Calculated properties

According to LDA, V6Ga2CN (C2/m, No. 12) (remark: doubtful: it includes the strain energy of another functional's geometry) has a mixing enthalpy with respect to Cmcm V3GaC and Cmcm V3GaN of -1.563 meV atom⁻¹.